First-principles data

- monoclinic CdSn2HgSe4 (No. 10): PBEsol near-Fermi-level density of states (DOS, window half-width ≈ 0.2 eV) 0.274 states/eV per atom
- Mn4VPtC2 (Immm): HSE06 near-Fermi-level density of states (DOS, window half-width ≈ 0.2 eV) 0.448 states/eV per atom
- PuRh3 (Pm-3m), +2.4% biaxial strain in the (111) plane: HSE06 (remark: doubtful: the cells may be in different spin or electronic states, so their differences needn't come from the stated change) near-Fermi-level density of states (DOS, window half-width ≈ 0.2 eV) 0.844 states/eV per atom, Fermi-surface average of v_F 3.905 10⁵ m/s, strain-induced change in total energy -56.39 meV per atom, average in-plane stress (tensile positive) 8.812 GPa
- CuSnZn2O4 (P2/m): MS-B86bl near-Fermi-level density of states (DOS, window half-width ≈ 0.2 eV) 0.156 states/eV per atom
- rhombohedral Pt2Cu3 (No. 166), in the unit cell of Co2Cu3: r²SCAN+rVV10 near-Fermi-level density of states (DOS, window half-width ≈ 0.2 eV) 0.330 states/eV per atom
- orthorhombic Hf4Ti2SiGe3 (No. 38), uniaxial strain ∥ [100]: +1.2%: HSE06 near-Fermi-level density of states (DOS, window half-width ≈ 0.2 eV) 0.565 states/eV per atom, strain-induced change in total energy 1.574 meV per atom, σ (uniaxial, tension positive) 2.256 GPa
- tetragonal Nb4FeCu3 (No. 123): r²SCAN near-Fermi-level density of states (DOS, window half-width ≈ 0.2 eV) 1.002 states/eV per atom
- monoclinic CoPt2Ge4 (No. 12): AM05 near-Fermi-level density of states (DOS, window half-width ≈ 0.2 eV) 0.342 states/eV per atom
- V3Co (Pm-3n), +1% uniaxial strain along [110]: HSE03 (remark: doubtful: the average over energy may be far from the value at the Fermi level itself, and can even change the other way) near-Fermi-level density of states (DOS, window half-width ≈ 0.2 eV) 0.404 states/eV per atom
- Fe2Co3 (P3m1), -1% uniaxial strain along [0001]: BLYP near-Fermi-level density of states (DOS, window half-width ≈ 0.2 eV) 1.379 states/eV per atom, degree of spin polarisation around E_F -12.19 %, highest spin magnetic moment among all atomic sites 2.194 μB
- monoclinic TiPd2Ag4 (No. 12), uniaxial strain ∥ [010]: -0.5%: PBEsol near-Fermi-level density of states (DOS, window half-width ≈ 0.2 eV) 0.478 states/eV per atom, strain-induced change in total energy 0.054 meV per atom, σ (uniaxial, tension positive) -0.205 GPa
- orthorhombic W2CoAg (No. 25), 2 GPa: PBEsol near-Fermi-level density of states (DOS, window half-width ≈ 0.2 eV) 0.806 states/eV per atom, Fermi-surface average of v_F 3.261 10⁵ m/s
- monoclinic RbRuS2 (No. 15), 6 GPa: LDA (remark: doubtful: the average over energy may be far from the value at the Fermi level itself, and can even change the other way) near-Fermi-level density of states (DOS, window half-width ≈ 0.2 eV) 0.525 states/eV per atom
- tetragonal Nb8Al (No. 139), in the unit cell of Nb8In: LDA near-Fermi-level density of states (DOS, window half-width ≈ 0.2 eV) 1.123 states/eV per atom
- rhombohedral RbIn2TiCl6 (No. 146), biaxial ε_∥ = +1.5%, (0001) plane: MS-B86bl near-Fermi-level density of states (DOS, window half-width ≈ 0.2 eV) 0.498 states/eV per atom, degree of spin polarisation around E_F 100 %, highest spin magnetic moment among all atomic sites 0.925 μB
- LuHfIn (P4/nmm): r²SCAN near-Fermi-level density of states (DOS, window half-width ≈ 0.2 eV) 0.751 states/eV per atom
- orthorhombic AlW3 (No. 71): LAK near-Fermi-level density of states (DOS, window half-width ≈ 0.2 eV) 0.576 states/eV per atom, Fermi-surface average of v_F 4.410 10⁵ m/s
- Ag4CuIn3 (P3m1), +1.6% biaxial strain in the (11-20) plane: r²SCAN near-Fermi-level density of states (DOS, window half-width ≈ 0.2 eV) 0.279 states/eV per atom, strain-induced change in total energy 3.255 meV per atom, average in-plane stress (tensile positive) 1.797 GPa
- orthorhombic In2S2Te (No. 71), in the unit cell of Sc2S2Te: WC near-Fermi-level density of states (DOS, window half-width ≈ 0.2 eV) 0.454 states/eV per atom
- tetragonal Pb5Bi2OSe (No. 123): LAK near-Fermi-level density of states (DOS, window half-width ≈ 0.2 eV) 0.173 states/eV per atom
- trigonal W2MoO6 (No. 162): r²SCAN near-Fermi-level density of states (DOS, window half-width ≈ 0.2 eV) 0.407 states/eV per atom
- rhombohedral Pb2Se3 (No. 167), +1% biaxial strain in (0001), no Poisson relaxation: rev-vdW-DF2 near-Fermi-level density of states (DOS, window half-width ≈ 0.2 eV) 0.984 states/eV per atom, strain-induced change in total energy 1.607 meV per atom, average in-plane stress (tensile positive) 0.860 GPa
- ScPt5In2 (I4/mmm): PBEsol near-Fermi-level density of states (DOS, window half-width ≈ 0.2 eV) 0.294 states/eV per atom
- tetragonal Ti2MoGe2 (No. 127): HSEsol near-Fermi-level density of states (DOS, window half-width ≈ 0.2 eV) 0.251 states/eV per atom, c13 104.5 GPa, c33 275.3 GPa, c44 130.6 GPa